DFT results

hexagonal Mo2ZrHf3N6 (P-6m2) / PBEsol (remark: without LO-TO splitting) / highest phonon wavenumber at q = 0 (without LO–TO splitting) 626 cm^-1
NaSrAlH6 (F-43m) / PET-MAD-S 1.6 (machine-learned potential) (remark: without LO-TO splitting) / highest phonon wavenumber at q = 0 (without LO–TO splitting) 1591 cm^-1
Ti10CdIn (C2/m), -3% uniaxial strain along [100], other dimensions held / PET-OMAD-S (machine-learned potential) (remark: doubtful: it relaxed to a cell whose proportions differ from the given one's by over 8%; without LO-TO splitting) / highest phonon wavenumber at q = 0 (without LO–TO splitting) 279 cm^-1
tetragonal Cu4As (I4/m), [110] axis strained uniaxially by -1.2% / PBEsol (remark: without LO-TO splitting) / highest phonon wavenumber at q = 0 (without LO–TO splitting) 213 cm^-1
orthorhombic V4CoTiHf2Ge4 (Amm2), at 10 gigapascals / PET-OMat-S (machine-learned potential) (remark: without LO-TO splitting) / highest phonon wavenumber at q = 0 (without LO–TO splitting) 350 cm^-1
orthorhombic Pt3AlTa (Cmcm) / r2SCAN (remark: without LO-TO splitting) / highest phonon wavenumber at q = 0 (without LO–TO splitting) 266 cm^-1
In2GaAlP3Sb (Cm), -2% biaxial strain in the (001) plane / r2SCAN (remark: without LO-TO splitting) / highest phonon wavenumber at q = 0 (without LO–TO splitting) 397 cm^-1
Ga2S2Se (Cc), -3% biaxial strain in the (001) plane / PET-OMat-S (machine-learned potential) (remark: without LO-TO splitting) / highest phonon wavenumber at q = 0 (without LO–TO splitting) 382 cm^-1
CsK2Br3 (P-3m1) / HSE06 (remark: without LO-TO splitting) / highest phonon wavenumber at q = 0 (without LO–TO splitting) 138 cm^-1
trigonal Al3GaIn2P6 (P3m1) / PBEsol (remark: without LO-TO splitting) / highest phonon wavenumber at q = 0 (without LO–TO splitting) 451 cm^-1
hexagonal Zn3Cu2Ca (P6/mmm) / PET-OMAD-S (machine-learned potential) (remark: without LO-TO splitting) / highest phonon wavenumber at q = 0 (without LO–TO splitting) 255 cm^-1
cubic trilithium antimonide / AM05 (remark: without LO-TO splitting) / highest phonon wavenumber at q = 0 (without LO–TO splitting) 367 cm^-1
cubic PtMoNbTi (F-43m) / BEEF-vdW (remark: without LO-TO splitting) / highest phonon wavenumber at q = 0 (without LO–TO splitting) 221 cm^-1
monoclinic chlorine monofluoride (ClF) (P2_1/c) / HSE06+D3 (remark: without LO-TO splitting) / highest phonon wavenumber at q = 0 (without LO–TO splitting) 783 cm^-1
Ca3YLu2Ni6 (Cmmm), on the lattice of Ca3YLu2Rh6 / PBEsol (remark: without LO-TO splitting) / highest phonon wavenumber at q = 0 (without LO–TO splitting) 206 cm^-1
orthorhombic Pt5Mg (Cmmm), [100] axis strained uniaxially by +1.5% / r2SCAN (remark: without LO-TO splitting) / highest phonon wavenumber at q = 0 (without LO–TO splitting) 287 cm^-1